Calculated properties

FeYB4 (Pbam, orthorhombic) by r²SCAN => cell volume per atom 9.6 Å3/atom
ScZr4N4 (I4/m) by linear response in r2SCAN => electron-phonon coupling constant λ 0.73
GaZnLa2SiAsO2 (R3m, rhombohedral) by r²SCAN => theoretical bandgap 0.52 eV
ZnSi2S (R3m, rhombohedral) by HSE => formation energy from the elements -0.36 eV per atom
LuB3C (P4/mbm, tetragonal), start: r²SCAN by G0W0 from r2SCAN => τ_e at 2 eV (G₀W₀) 9.0 fs, G0W0 electron inelastic mean free path at 2 eV 3.9 nm, inelastic lifetime τ of 2 eV holes in the G0W0 approximation 7.0 fs, G0W0 hole inelastic mean free path at 2 eV 5.1 nm, G0W0 electron inelastic mean free path at 5 eV 0.8 nm
InTl3Te4 (I-42m, tetragonal), temperature: 300 by r2SCAN+rVV10 => phonon thermal conductivity κ_ph in the direction where it is highest, from the Boltzmann equation with r2SCAN at 300 K 0.64 W/m-K, isotope-pure κ_ph at T = 300 K, averaged over directions (BTE, r2SCAN) 0.39 W/m-K, τ_4ph⁻¹/τ_tot⁻¹ for heat-carrying modes (r2SCAN-BTE, T = 300 K) 27.5 %, r2SCAN BTE mean free path Λ_50 at 50% thermal conductivity accumulation at 300 K 4.7 nm, lattice thermal conductivity κ_a at 300 K from r2SCAN BTE calculations 0.26 W/m-K, b-axis lattice thermal conductivity at 300 K from the Boltzmann transport equation with r2SCAN 0.26 W/m-K
YMg4Cu (Cmmm) by phonons alone in r2SCAN, at 300 K => electron MFP at 300 K from r²SCAN 8.6 nm
MoMg2O4 (Fd-3m, cubic), temperature: 300 by r²SCAN (remark: without scattering by spins) => phonon thermal conductivity κ_ph in the direction where it is highest, from the Boltzmann equation with r2SCAN at 300 K 12.78 W/m-K, isotope-pure κ_ph at T = 300 K, averaged over directions (BTE, r2SCAN) 13.14 W/m-K, lattice thermal conductivity κ_a at 300 K from r2SCAN BTE calculations 12.78 W/m-K, b-axis lattice thermal conductivity at 300 K from the Boltzmann transport equation with r2SCAN 12.78 W/m-K, lattice thermal conductivity along [001] at 300 K obtained by solving the BTE with r2SCAN force constants 12.78 W/m-K
Ag2Rb (P6/mmm, hexagonal) by r2SCAN+rVV10 => absolute reflectance anisotropy between polarizations at 633 nm 37 points
Al5Au3Sc2 (Cmc2_1, orthorhombic) by r²SCAN => cell volume per atom 17.7 Å3/atom
Zn4Zr3TiN8 (P3m1) by GGA-PBEsol => magnetization M 0.00 μB per atom
Nb2Ti3AlN3 (P4/mmm, tetragonal), (001) facet by r²SCAN => E_surf 1.55 J m-2
In3Pt2Li3 (P-4m2, tetragonal), (112) facet by r²SCAN => E_surf 0.90 J m-2
La2InN3 (C2/c) by HSE06, on the structure from r2SCANh, of the electrons alone, at long wavelengths => HSE06 refractive index 2.678, HSE06-calculated refractive-index anisotropy Δn 0.193
NbTa2B2 (Cmmm, orthorhombic) by G0W0 from r2SCAN => τ_e at 2 eV (G₀W₀) 18.3 fs, G0W0 electron inelastic mean free path at 2 eV 10.2 nm, G0W0 electron inelastic mean free path at 5 eV 1.0 nm, inelastic lifetime τ of 2 eV holes in the G0W0 approximation 10.2 fs, G0W0 hole inelastic mean free path at 2 eV 2.9 nm
AgMgLi2 (Fm-3m, cubic) by r²SCAN => density ρ 3.56 g/cm^3, formation energy with respect to competing phases 44 meV atom⁻¹, cohesive energy 2.04 eV per atom, DOS at E_F 0.37 per eV per atom
NaY2S3 (P63/mmc) by r²SCAN => cell volume per atom 22.4 Å3/atom
Li2CdCl4 (P4122), temperature: 600, bands: hse06, carriers: electrons, doping: 19 by phonons at Γ and the response to a field (r2SCAN) => AMSET input static dielectric constant ε_0 7.1, effective polar phonon energy 36 meV
V6Mg4N12Te (I-43m, cubic) by HSE => theoretical bandgap 2.21 eV
SnCdCu2Se2S2 (C2, monoclinic) by r²SCAN => incompressibility 66 GPa
Mo2W3Te6S4 (P1, triclinic) by r2SCAN, of the electrons alone, at long wavelengths => birefringence δ 1.596, refractive index n 3.475
AlLiGeO4 (Imma, orthorhombic), temperature: 300 by Boltzmann equation in r2SCAN => κ_l,avg (300 K, phonon BTE, r2SCAN) 25.75 W/m-K, r2SCAN phonon thermal conductivity κ_ph in the direction of poorest heat conduction at 300 K 23.2 W/m-K, ratio of largest to smallest principal lattice thermal conductivity at 300 K from the phonon Boltzmann equation at the r²SCAN level 1.25, mean ratio of phonon line width to phonon frequency at 300 K (DFT-BTE, r2SCAN) 0.85 %, off-diagonal share of the lattice thermal conductivity at 300 K from r2SCAN Boltzmann transport 1.98 %
Na7CN2 (P4/mmm, tetragonal) by r²SCAN => magnetization M 0.00 μB per atom
Al4RhSrSi2 (P4/mmm, tetragonal) by r2SCAN, with independent particles => Im(ñ) of the film at 365 nm 2.72, thin-film refractive index (n) at λ = 365 nm 2.12